one Kr atom on free-standing monolayer h-BN with a triangular 16-atom hole (ten B and six N) whose 12 rim atoms are replaced by O, faces of the relaxed defect differ, and one is labelled the upper face / HSE06-D3(BJ) on r2SCAN+rVV10 geometries (remark: r2SCAN+rVV10 missed its lab check on the few such cases measured) / physisorption adsorption energy at the upper-surface minimum, negative if favorable: -0.090 eV
S adatom on Pd(111), S areal density 1.7 nm⁻², minimum-energy site / rev-vdW-DF2 (remark: this method missed its lab check on pure metals) / binding energy of S on the surface with respect to gaseous H2S − H2 (negative when exothermic): -1.92 eV
clean GaAs(001)-c(4×4)β, reaction InCl(g) → InCl* (adsorption of a growth species), 1.28 nm² cell / RPBE//r2SCAN+rVV10 (remark: not checked against measurements; a bond of the slab itself opens) / ΔE_ads (negative when energetically favorable): 0.02 eV
atomic S on the Al-terminated NiAl(100) surface, 1.5 S atoms/nm², most stable site / RPBE on rescaled rev-vdW-DF2 geometries (remark: the same calculation in rev-vdW-DF2 missed its lab check on pure metals; the clean slab may be magnetic) / binding energy of S on the surface with respect to gaseous H2S − H2 (negative when exothermic): -1.88 eV
one H2O molecule on a free-standing h-BN sheet one atomic layer thick with a hole made by removing 16 atoms in four pyrene-fused rings, its 10 edge atoms each bearing a single H, faces of the relaxed defect differ, and one is labelled the upper face / RPBE-D3(0) on r2SCAN+rVV10 geometries (remark: r2SCAN+rVV10 missed its lab check on the few such cases measured) / physisorption adsorption energy at the upper-surface minimum, negative if favorable: -0.350 eV